gaseous Pb(C9H10NS2)2 (C9H10NS2 has SMILES CN(Cc1ccccc1)C(=S)[S-]), from the P2/c structure with 2 formula units per primitive unit cell by rev-vdW-DF2 -> lowest harmonic vibrational wavenumber 20 cm⁻¹
gaseous V(C5H5)2, from the P21/c structure with 2 formula units per primitive unit cell by rev-vdW-DF2 -> lowest harmonic vibrational wavenumber 14 cm⁻¹
gaseous AgC17H34O2P, the monomer of Ag2(thd)2(PEt3)2, from the P-1 structure with 2 formula units per primitive unit cell by rev-vdW-DF2 -> lowest harmonic vibrational wavenumber 9 cm⁻¹